First-principles data

r²SCAN predicts that the (110) surface of YB6 (space group Pm-3m) (8.6 Å film) has an E_vac − E_F of 5.25 eV. In the lab, YB6 (Pm-3m) shows a work function of 2.22 eV (extrapolated to 0 K; increases linearly with temperature, thermionic emission).

r²SCAN+SOC predicts that a (110)-oriented Sc₄Zr surface (space group I4/m, no. 87) (thickness t = 15.2 Å) has a mean density of states in a window of roughly ±0.2 eV centred on E_F of 1.401 states/eV per atom.